When an In atom (bonded to 6 O; 2.97 Å from the defect) at interstitial H (charge -1; as a hydroxyl; nearest metals Zn at 2.5 Å, Ga at 2.6 Å, Ga at 2.6 Å, Zn at 2.7 Å and In at 3.0 Å) in amorphous-phase InGaZnO4 is calculated with HSE06 on r²SCAN geometries (remark: such values missed their lab check, which had only other elements; a learned potential made the glass; it may ionize in a larger cell; metals trap two of the electrons, and in HSE06 such forms are almost never as stable as charge +1; includes a lasting rearrangement of the glass), the indium-115 quadrupolar coupling C_Q is 196 MHz.

We ran LAK on r²SCAN geometries on an In atom (bonded to 6 O; 3.74 Å from the defect) at an O vacancy holding two H (charge +2; as one H on metal and a hydroxyl; the missing O was bonded to 1 In and 2 Ga; nearest metals Ga at 1.7 Å, Ga at 2.2 Å, In at 2.4 Å, In at 3.2 Å and Ga at 3.4 Å) in amorphous In-Ga oxide (In:Ga = 3:1) (remark: such values missed their lab check, which had only other elements; a learned potential made the glass; includes a lasting rearrangement of the glass) and found that its indium-115 quadrupolar coupling C_Q is -228 MHz.

When an In atom (bonded to 5 O; 3.15 Å from the defect) at interstitial H (charge -1; as a hydroxyl; nearest metals Ga at 2.3 Å, Ga at 2.6 Å, Ga at 2.7 Å, In at 2.8 Å and Ga at 3.1 Å) in a-InGaO (In:Ga = 1:2) is calculated with r2SCAN meta-GGA (remark: such values missed their lab check, which had only other elements; a learned potential made the glass; metals trap two of the electrons, and in HSE06 such forms are almost never as stable as charge +1; includes a lasting rearrangement of the glass; the sign means little, as η is near 1), the indium-115 quadrupolar coupling C_Q is -173 MHz and the EFG asymmetry parameter η is 0.99.

When an In atom (bonded to 5 O; to 6 O without the defect; 2.46 Å from the defect) at an O vacancy holding one H (charge +1; as H on metal; the missing O was bonded to 2 In and 2 Ga; nearest metals Ga at 1.8 Å, Ga at 2.1 Å, In at 2.5 Å, In at 2.5 Å and Zn at 3.2 Å) in a-In–Ga–Zn–O with cation ratio In:Ga:Zn = 4:2:3 is calculated with HSE06 on r²SCAN geometries (remark: such values missed their lab check, which had only other elements; a learned potential made the glass), the indium-115 quadrupolar coupling C_Q is -134 MHz.

We ran LAK on r²SCAN geometries on an In atom (bonded to 6 O; to 5 O without the defect; 3.72 Å from the defect) at an O vacancy holding one H (charge -1; as H on metal; the missing O was bonded to 1 In and 2 Ga; nearest metals Ga at 1.6 Å, Ga at 2.2 Å, In at 2.5 Å, Ga at 2.7 Å and Ga at 3.5 Å) in a-In–Ga–Zn–O with cation ratio In:Ga:Zn = 2:3:1 (remark: such values missed their lab check, which had only other elements; a learned potential made the glass; it may ionize in a larger cell; metals trap two of the electrons, and in HSE06 such forms are almost never as stable as charge +1) and found that its indium-115 quadrupolar coupling C_Q is -105 MHz.

When an In atom (bonded to 5 O at 2.09 to 2.22 Å) in a-In–Ga–Zn–O with cation ratio In:Ga:Zn = 2:2:1 (undefected host, quenched structure no. 4) is calculated with r²SCAN with semicore states (remark: such values missed their lab check, which had only other elements; a learned potential made the glass), the indium-115 quadrupolar coupling C_Q is 136 MHz.

We ran HSE06 on r²SCAN geometries on an In atom (bonded to 5 O; 3.08 Å from the defect) at interstitial H (charge -1; as a hydroxyl; nearest metals Ga at 2.4 Å, In at 2.8 Å, In at 3.0 Å, In at 3.1 Å and In at 3.1 Å) in a-In–Ga–Zn–O with cation ratio In:Ga:Zn = 10:1:1 (remark: such values missed their lab check, which had only other elements; a learned potential made the glass; metals trap two of the electrons, and in HSE06 such forms are almost never as stable as charge +1; includes a lasting rearrangement of the glass) and found that its indium-115 quadrupolar coupling C_Q is 145 MHz.

When an In atom (bonded to 6 O at 2.09 to 2.31 Å) in a-In–Ga–Zn–O with cation ratio In:Ga:Zn = 3:1:1 (undefected host, quenched structure no. 3) is calculated with HSE06 on r²SCAN geometries (remark: such values missed their lab check, which had only other elements; a learned potential made the glass), the indium-115 quadrupolar coupling C_Q is 87 MHz.

When an In atom (bonded to 5 O at 2.06 to 2.24 Å) in a-InZnO (In:Zn = 1:1) (undefected host, quenched structure no. 2) is calculated with r²SCAN with semicore states (remark: such values missed their lab check, which had only other elements; a learned potential made the glass), the indium-115 quadrupolar coupling C_Q is 329 MHz.

We ran HSE06 on r²SCAN geometries on an In atom (bonded to 5 O; 3.13 Å from the defect) at interstitial H (charge +1; as a hydroxyl; nearest metals Ga at 2.3 Å, Ga at 2.5 Å, In at 2.7 Å, In at 3.1 Å and In at 3.3 Å) in amorphous In-Ga oxide (In:Ga = 2:1) (remark: such values missed their lab check, which had only other elements; a learned potential made the glass; includes a lasting rearrangement of the glass) and found that its indium-115 quadrupolar coupling C_Q is 142 MHz.

We ran r²SCAN with semicore states on an In atom (bonded to 5 O at 2.07 to 2.23 Å) in a-InZnO (In:Zn = 5:1) (undefected host, quenched structure no. 2) (remark: such values missed their lab check, which had only other elements; a learned potential made the glass) and found that its indium-115 quadrupolar coupling C_Q is 155 MHz.

When an In atom (bonded to 6 O; 3.97 Å from the defect) at interstitial H (charge -1; as H on metal; nearest metals Zn at 1.6 Å, In at 2.0 Å, In at 2.4 Å, Zn at 2.8 Å and Ga at 3.7 Å) in a-In–Ga–Zn–O with cation ratio In:Ga:Zn = 2:1:1 is calculated with LAK on r²SCAN geometries (remark: such values missed their lab check, which had only other elements; a learned potential made the glass; usually not the lowest form at this charge; includes a lasting rearrangement of the glass), the indium-115 quadrupolar coupling C_Q is -80 MHz.

When an In atom (with a share of the trapped electrons; neighbours O at 2.10, 2.16, 2.25 and 2.43 Å; nearest metal In at 2.86 Å; 1.75 Å from the defect) at an O vacancy (charge 0; the missing O was bonded to 3 In; nearest metals In at 1.8 Å, In at 1.8 Å, In at 2.5 Å, In at 3.4 Å and In at 3.7 Å) in amorphous-phase In2O3 is calculated with LAK on r²SCAN geometries (remark: such values missed their lab check, which had only other elements; a learned potential made the glass), the indium-115 quadrupolar coupling C_Q is -257 MHz and the EFG asymmetry parameter η is 0.61.

We ran r2SCAN meta-GGA on an In atom (bonded to 4 O; 3.36 Å from the defect) at interstitial H (charge -1; as H on metal; nearest metals In at 1.9 Å, In at 1.9 Å, In at 3.0 Å, In at 3.1 Å and In at 3.4 Å) in amorphous In-Zn oxide (In:Zn = 2:1) (remark: such values missed their lab check, which had only other elements; a learned potential made the glass; the structure isn't a minimum in HSE06; usually not the lowest form at this charge) and found that its indium-115 quadrupolar coupling C_Q is -232 MHz and its EFG asymmetry parameter η is 0.09.

We ran LAK on r²SCAN geometries on an In atom (bonded to 6 O; 3.63 Å from the defect) at interstitial H (charge -1; as H on metal; nearest metals Zn at 1.6 Å, Ga at 1.8 Å, In at 3.0 Å, Zn at 3.5 Å and In at 3.5 Å) in amorphous In-Ga-Zn oxide (In:Ga:Zn = 2:1:2) (remark: such values missed their lab check, which had only other elements; a learned potential made the glass; usually not the lowest form at this charge; includes a lasting rearrangement of the glass; the sign means little, as η is near 1) and found that its indium-115 quadrupolar coupling C_Q is 151 MHz.

We ran r2SCAN meta-GGA on an In atom (bonded to 5 O; 3.70 Å from the defect) at an O vacancy holding one H (charge +1; as H on metal; the missing O was bonded to 3 In and 1 Zn; nearest metals Zn at 1.9 Å, In at 2.1 Å, In at 2.2 Å, In at 2.4 Å and In at 3.6 Å) in a-In–Ga–Zn–O with cation ratio In:Ga:Zn = 4:1:1 (remark: such values missed their lab check, which had only other elements; a learned potential made the glass) and found that its indium-115 quadrupolar coupling C_Q is -218 MHz and its EFG asymmetry parameter η is 0.74.

We ran HSE06 on r²SCAN geometries on an In atom (bonded to 6 O; to 5 O without the defect; 3.90 Å from the defect) at an O vacancy holding one H (charge -1; as H on metal; the missing O was bonded to 1 In and 2 Ga; nearest metals In at 1.5 Å, Ga at 1.7 Å, Ga at 2.7 Å, Ga at 3.5 Å and In at 3.7 Å) in a-InGaO (In:Ga = 1:1) (remark: such values missed their lab check, which had only other elements; a learned potential made the glass; metals trap two of the electrons, and in HSE06 such forms are almost never as stable as charge +1) and found that its indium-115 quadrupolar coupling C_Q is 254 MHz.

When an In atom (bonded to 4 O at 2.04 to 2.19 Å) in a-In–Ga–Zn–O with cation ratio In:Ga:Zn = 3:1:2 (undefected host, quenched structure no. 5) is calculated with HSE06 on r²SCAN geometries (remark: such values missed their lab check, which had only other elements; a learned potential made the glass), the indium-115 quadrupolar coupling C_Q is 307 MHz.

When an In atom (bonded to 4 O; 3.65 Å from the defect) at an O vacancy holding one H (charge -1; as H on metal; the missing O was bonded to 2 Ga and 2 Zn; nearest metals Ga at 1.3 Å, Zn at 1.8 Å, Zn at 2.0 Å, Zn at 3.1 Å and Ga at 3.6 Å) in a-In–Ga–Zn–O with cation ratio In:Ga:Zn = 1:3:6 is calculated with LAK on r²SCAN geometries (remark: such values missed their lab check, which had only other elements; a learned potential made the glass; metals trap two of the electrons, and in HSE06 such forms are almost never as stable as charge +1; includes a lasting rearrangement of the glass), the indium-115 quadrupolar coupling C_Q is -222 MHz.

We ran HSE06 on r²SCAN geometries on an In atom (with a share of the trapped electrons; neighbours O at 2.27, 2.28, 2.51 and 2.64 Å; nearest metal In at 2.96 Å; 1.62 Å from the defect) at an O vacancy (charge 0; the missing O was bonded to 2 In and 1 Zn; nearest metals In at 1.6 Å, In at 2.3 Å, Ga at 2.8 Å, Zn at 2.9 Å and Ga at 3.4 Å) in amorphous In-Ga-Zn oxide (In:Ga:Zn = 3:2:1) (remark: such values missed their lab check, which had only other elements; a learned potential made the glass) and found that its indium-115 quadrupolar coupling C_Q is 246 MHz and its EFG asymmetry parameter η is 0.44.

We ran r2SCAN meta-GGA on an In atom (bonded to 4 O; 3.27 Å from the defect) at interstitial H (charge +1; as a hydroxyl; nearest metals Zn at 2.4 Å, Zn at 2.6 Å, In at 2.7 Å, In at 2.9 Å and Zn at 3.0 Å) in a-In–Ga–Zn–O with cation ratio In:Ga:Zn = 5:1:6 (remark: such values missed their lab check, which had only other elements; a learned potential made the glass) and found that its indium-115 quadrupolar coupling C_Q is -167 MHz and its EFG asymmetry parameter η is 0.32.

We ran LAK on r²SCAN geometries on an In atom (bonded to 6 O; 3.70 Å from the defect) at an O vacancy holding one H (charge +1; as H on metal; the missing O was bonded to 1 In, 1 Ga and 2 Zn; nearest metals Zn at 1.6 Å, In at 2.0 Å, Ga at 2.5 Å, Zn at 3.1 Å and Zn at 3.3 Å) in a-In–Ga–Zn–O with cation ratio In:Ga:Zn = 1:1:2 (remark: such values missed their lab check, which had only other elements; a learned potential made the glass; includes a lasting rearrangement of the glass) and found that its indium-115 quadrupolar coupling C_Q is 98 MHz.